First-principles data

| crystal | space group | system | method | theoretical VBM–CBM gap [eV] |
|---|---|---|---|---|
| Zr3Pt4Sb4 | Cm | - | HSE06 with spin-orbit coupling | 1.03 |
| Zr3NbWMoB2N4 | Amm2 | - | r²SCAN | 0.00 |
| copper zirconate (CuZrO3) | Pnma | - | HSE06 | 3.36 |
| GdGaO2 | C2/m | - | r²SCAN | 0.00 |
| rock-salt tantalum carbide | - | without spin polarization | r²SCAN | 0.00 |
| CsHgSI | P21/m | - | r²SCAN+rVV10 | 1.37 |
| CsSrRhH6 | F-43m | - | HSE06 | 4.03 |
| RbK2LiGe2Si2 | Pnma | - | HSE06 | 2.00 |